First-principles data

revTPSS gives cubic CoCd₂TeO₆ in Fm3̄m, cubic a magnetic moment per atom of 0.32 Bohr magnetons per atom.
GLLB-SC predicts that InAlAs2 in P3m1 (+3.6% uniaxial strain along [0001]) has an average electron effective mass of 0.06 m₀.
LAK predicts that an atomically thin sheet of WMo₃SSe₇ (isotropic in-plane strain of +1%) has an average electron effective mass of 0.44 m₀.
MACE-MPA-0 (machine-learned potential) gives hexagonal In₂MgPb in P6₃/mmc, hexagonal an elastic stiffness coefficient c11 of 33.68 GPa, an elastic stiffness coefficient c12 of 34.58 GPa, an elastic stiffness coefficient c13 of 25.79 GPa, an elastic stiffness coefficient c33 of 49.89 GPa and an elastic stiffness coefficient c44 of 0.57 GPa.
PBE gives orthorhombic HfZr₂SiO₈ in Cmm2, orthorhombic a mean atomic volume of 11.6 Å³/atom.
GFN1-xTB (tight binding) gives orthorhombic W₂MoReS₈ in Pmm2, orthorhombic (remark: doubtful: it relaxed to a cell whose proportions differ from the given one's by over 8%) a lowest zone-center optical phonon frequency (negative if imaginary) of 20.24 cm^-1.
PBEsol predicts that cubic LN in Pm3̄m, cubic has a calculated band gap of 1.67 eV. In experiments on LiNbO3 (R3c), the band gap is 4.19 eV (ultraviolet reflectivity).
PBE gives rhombohedral GeSnN₂ in R3̄m, rhombohedral a mean atomic volume of 13.3 Å³/atom.